AlPO4 (framework type CAN) at T = 352 K and p = 3.6 bar, CF4, no co-adsorbates by PBE-D4 => heat released on adsorption 35.4 kJ mol⁻¹, barrier to diffusion through the crystal 0.157 RT, common logarithm of the Henry constant in mmol per gram per bar 1.02